| Compound | Space group | System | Theory | Electrical resistivity of a square nanowire 8 nm wide at 300 K (r2SCAN, with any SOC correction) [uOhm cm] |
|---|---|---|---|---|
| Mg4O | R-3m | spin-orbit: if heavy | r²SCAN | 14.4 |
| CoRhGa6 | #65 | spin-orbit: if heavy | r²SCAN | 146.8 |
| Ti2GaC MAX phase | - | spin-orbit: if heavy | r²SCAN | 19.3 |
| Pd2B | #60 | spin-orbit: if heavy | r²SCAN | 20.3 |